DFT results

Q: What does r²SCAN give for orthorhombic RhRu$_2$NpB$_2$ (Cmmm)?
A: The Np 6d contribution to N(E$_F$) in states per eV per Np atom is 0.23, the Np 5f contribution to N(E$_F$) in states per eV per Np atom is 1.17, the Ru 4d contribution to N(E$_F$) in states per eV per Ru atom is 0.50, the Rh 4d contribution to N(E$_F$) in states per eV per Rh atom is 0.32 and the B 2p contribution to N(E$_F$) in states per eV per B atom is 0.11.

Task: estimate the r²SCAN result for tetragonal ZnRu$_{10}$Nb$_5$B$_4$ (P4/m).
Answer: Nb 4d contribution to N(E$_F$) in states per eV per Nb atom 0.44, Ru 4d contribution to N(E$_F$) in states per eV per Ru atom 0.35, Zn 3d contribution to N(E$_F$) in states per eV per Zn atom 0.042 and B 2p contribution to N(E$_F$) in states per eV per B atom 0.081

Task: estimate the r²SCAN result for cubic ZnAgScY (F$\bar{4}$3m).
Answer: Y 4d contribution to N(E$_F$) in states per eV per Y atom 1.02, Sc 3d contribution to N(E$_F$) in states per eV per Sc atom 1.04, Ag 4d contribution to N(E$_F$) in states per eV per Ag atom 0.089 and Zn 3d contribution to N(E$_F$) in states per eV per Zn atom 0.011

Q: What does r²SCAN give for tetragonal Ni$_9$Fe$_2$Sb (P4/mmm)?
A: The Fe 3d contribution to N(E$_F$) in states per eV per Fe atom is 0.21, the Ni 3d contribution to N(E$_F$) in states per eV per Ni atom is 0.59, the Sb 5s contribution to N(E$_F$) in states per eV per Sb atom is 0.017 and the Sb 5p contribution to N(E$_F$) in states per eV per Sb atom is 0.24.